According to GGA-PBEsol, TaV3C4 (space group Pm-3m) has an isotropic aggregate VP of 8.659 km/s, a transverse wave speed cT in a polycrystalline solid of 5.218 km/s and a Debye temperature (elastic) of 813.7 K. At the r2SCAN meta-GGA level, AlGaN2 (space group Cm) shows an isotropic aggregate VP of 8.779 km/s, a transverse wave speed cT in a polycrystalline solid of 5.050 km/s and a Debye temperature (elastic) of 752.9 K. According to GGA-PBEsol, Ge5Si (space group P2_1) has an isotropic aggregate VP of 4.872 km/s, a transverse wave speed cT in a polycrystalline solid of 3.011 km/s and a Debye temperature (elastic) of 364.5 K. At the GGA-PBEsol level, Mn2Fe2PdNi (space group P2/m) (remark: doubtful) shows an isotropic aggregate VP of 5.795 km/s, a transverse wave speed cT in a polycrystalline solid of 3.542 km/s and a Debye temperature (elastic) of 520.9 K. At the GGA-PBEsol level, Sc6As3TeSe2 (space group C2/m) shows an isotropic aggregate VP of 5.474 km/s, a transverse wave speed cT in a polycrystalline solid of 3.197 km/s and a Debye temperature (elastic) of 385.3 K. At the SG4 level, BeCd3Se2Te2 (space group Fmm2) shows an isotropic aggregate VP of 3.637 km/s, a transverse wave speed cT in a polycrystalline solid of 1.806 km/s and a Debye temperature (elastic) of 199.7 K. At the GGA-PBEsol level, BaSrC2O6 (space group Pm) shows an isotropic aggregate VP of 4.675 km/s, a transverse wave speed cT in a polycrystalline solid of 2.404 km/s and a Debye temperature (elastic) of 330.4 K. At the GGA-PBEsol level, La2ZnIn3 (space group Cm) shows an isotropic aggregate VP of 3.862 km/s, a transverse wave speed cT in a polycrystalline solid of 2.263 km/s and a Debye temperature (elastic) of 252.6 K.